Computed values

When Pb replacing Sn (site 1 of 2) in trigonal Hf1 Se8 Sn2 Zr1 (space group P3m1) (1 in 6) is calculated with SevenNet-0+D3(BJ) (machine-learned potential), the substitutional energy is 0.91 eV.

We ran r2SCAN+D3(BJ) on Sn replacing Mg in hexagonal Al1 B4 Mg1 (space group P6/mmm) (1 in 4) (remark: doubtful: it includes the strain energy of another functional's geometry) and found that its substitutional energy is 3.32 eV.

We ran PBEsol on Cs replacing Ba (next to 6 Ba, 3 Pt and 4 Si) in orthorhombic Ba2 Pt1 Si1 (space group Amm2) (1 in 16) and found that its substitutional energy is 1.17 eV.

We ran HSE06 on Se replacing O in rutile GeO2 (space group P42/mnm) (1 in 32) and found that its substitutional energy is 7.11 eV.

When Ge replacing Ir in L10 VIr (1 in 16) is calculated with r2SCAN+SOC, the substitutional energy is 0.30 eV.

We ran r²SCAN on Ag substituting for Cd in RaCd2Sb2 (space group P-3m1) (1 in 12) and found that its substitutional energy is 0.82 eV.

We ran r²SCAN on Pt replacing Ge in stannite-type Cu2ZnGeTe4 (1 in 4) (remark: doubtful) and found that its substitutional energy is 0.48 eV.

We ran MACE-MPA-0+D3(BJ) (machine-learned potential) on In replacing Cd (next to 3 S and 1 Se) in rhombohedral Cd6 S4 Se1 Te1 (space group R3) (1 in 12) and found that its substitutional energy is 0.48 eV.

When Sb replacing Pb in orthorhombic Cd3 Pb1 S1 Se3 (space group Pmm2) (1 in 4) is calculated with PBEsol, the substitutional energy is 1.13 eV.

When In replacing Zn (site 1 of 2) in tetragonal Cr1 Zn6 (space group I4/mmm) (1 in 24) is calculated with r²SCAN, the substitutional energy is 0.24 eV.

When Hf replacing Sc (12-fold site) in tetragonal Au1 Pd2 Sc5 (space group I4/mcm) (1 in 20) is calculated with PBEsol, the substitutional energy is 0.52 eV.

We ran PBEsol on Ni substituting for Co in C15 HfCo2 (space group Fd-3m) (1 in 16) and found that its substitutional energy is -0.11 eV.

We ran LDA on Cl substituting for Se (next to 3 Cd and 1 Hg) in Cd4Hg3S5Se2 (space group Cm) (1 in 6) (remark: doubtful: it includes the strain energy of another functional's geometry) and found that its substitutional energy is -0.30 eV.

When K replacing La (next to 2 Ge and 1 In) in monoclinic Ge1 In1 La4 (space group P21/m) (1 in 16) is calculated with HSE06 (remark: doubtful: it includes the strain energy of another functional's geometry), the substitutional energy is 1.63 eV.

We ran r2SCAN-L on Ge replacing C in cubic C1 Mg2 Rh6 (space group Fm-3m) (1 in 4) (remark: doubtful: it includes the strain energy of another functional's geometry) and found that its substitutional energy is 1.65 eV.

When Cs replacing K in tetragonal Br1 F4 K1 (space group I4/mcm) (1 in 4) is calculated with r²SCAN, the substitutional energy is 0.16 eV.

We ran LDA on W replacing Ta in hexagonal Al1 B8 Nb2 Ta1 (space group P6/mmm) (1 in 4) (remark: doubtful: it includes the strain energy of another functional's geometry) and found that its substitutional energy is 1.76 eV.

When B replacing C (next to 4 Nb and 1 Ta) in trigonal C2 Nb1 Ta1 (space group P-3m1) (1 in 16) is calculated with r²SCAN (remark: doubtful), the substitutional energy is 0.58 eV.

We ran r²SCAN on Fe replacing W in scheelite-type BaWO4 (space group I41/a) (1 in 4) and found that its substitutional energy is 6.29 eV.

We ran r2SCAN+rVV10+SOC on Sb replacing S in tetragonal Ag1 Cu2 S4 Ti1 (space group I-42m) (1 in 16) (remark: doubtful: it includes the strain energy of another functional's geometry) and found that its substitutional energy is 1.65 eV.

When Mn substituting for Cu in CuAl7 (space group P4/mmm) (1 in 8) is calculated with PBEsol, the substitutional energy is -0.34 eV.

When Mo replacing Hf in tetragonal Bi1 Hf1 Mg1 (space group I4/mmm) (1 in 10) is calculated with LDA (remark: doubtful: it includes the strain energy of another functional's geometry), the substitutional energy is 1.29 eV.

We ran PET-OMat-S (machine-learned potential) on Li substituting for Cu in 2H-CuAlO2 (space group P63/mmc) (1 in 8) and found that its substitutional energy is -1.90 eV.

We ran r²SCAN on Mo replacing W in tetragonal Co1 Si2 W1 Zr1 (space group I-4m2) (1 in 5) (remark: doubtful) and found that its substitutional energy is -0.43 eV.

When Ca substituting for Cu in Cu2HgSnTe4 (space group I-42m) (1 in 8) is calculated with PBEsol, the substitutional energy is -1.78 eV.

We ran HSE06 on Pb replacing In (next to 1 As and 3 Sb) in trigonal Al1 As1 In1 Sb1 (space group P3m1) (1 in 8) and found that its substitutional energy is 1.31 eV.

When Cd replacing In (site 6 of 7) in orthorhombic As2 In7 P4 Sb1 (space group Imm2) (1 in 14) is calculated with SCAN+rVV10 (remark: doubtful: it includes the strain energy of another functional's geometry), the substitutional energy is 0.87 eV.

We ran rVV10 on P substituting for Te in tetradymite (Bi2Te2S) (space group R-3m) (1 in 14) and found that its substitutional energy is 1.37 eV.

When Pb replacing Ge in tetragonal Ag2 Ge1 Mg1 S4 (space group I-4) (1 in 5) is calculated with r2SCAN+rVV10, the substitutional energy is 1.07 eV.

We ran PBEsol on Na replacing Sr in hexagonal Cu4 Pt1 Sr1 (space group P-6m2) (1 in 6) and found that its substitutional energy is 1.34 eV.

When Sc substituting for Al (site 2 of 2) in SrAl4O7 (space group C2/c) (1 in 8) is calculated with PBEsol, the substitutional energy is -0.41 eV.

We ran r2SCAN+D3(BJ) on N replacing S (site 2 of 3) in triclinic Pt4 S3 Se4 Te1 (space group P1) (1 in 6) and found that its substitutional energy is 3.73 eV.